According to DFT-r2SCAN, cubic Ru₄ZrHf₃Sb₄ in P4̄3m, no. 215 has a theoretical band-gap energy of 0.00 eV.